- cubic BAs (F$\bar{4}$3m, cubic), Cr atom occupying a B lattice site (Cr$_{B}$): DFT-r2SCAN distance from the Cr atom to its nearest neighbour, As (charge +1) 2.26 Å, displacement of the Cr atom from the lattice site (charge +1) 0.15 Å, distance from the Cr atom to its nearest neighbour, As (charge 0) 2.27 Å, displacement of the Cr atom from the lattice site (charge 0) 0.11 Å, distance from the Cr atom to its nearest neighbour, B (charge -2) 2.09 Å, displacement of the Cr atom from the lattice site (charge -2) 2.02 Å
- cubic In$_{3}$AlAs$_{4}$ (P$\bar{4}$3m, cubic), Cr atom occupying an In lattice site (Cr$_{In}$), chemically ordered alloy: r2SCAN+rVV10 distance from the Cr atom to its nearest neighbour, As (charge +1) 2.43 Å, displacement of the Cr atom from the lattice site (charge +1) 0.02 Å, distance from the Cr atom to its nearest neighbour, As (charge 0) 2.47 Å, displacement of the Cr atom from the lattice site (charge 0) 0.08 Å, distance from the Cr atom to its nearest neighbour, As (charge -1) 2.50 Å, displacement of the Cr atom from the lattice site (charge -1) 0.02 Å
- CuAu-I GaAlAs$_{2}$, Cr atom occupying an Al lattice site (Cr$_{Al}$), chemically ordered alloy: DD-RSH-CAM distance from the Cr atom to its nearest neighbour, As (charge +1) 2.46 Å, displacement of the Cr atom from the lattice site (charge +1) 0.08 Å, distance from the Cr atom to its nearest neighbour, As (charge 0) 2.48 Å, displacement of the Cr atom from the lattice site (charge 0) 0.10 Å, distance from the Cr atom to its nearest neighbour, As (charge -1) 2.51 Å, displacement of the Cr atom from the lattice site (charge -1) 0.03 Å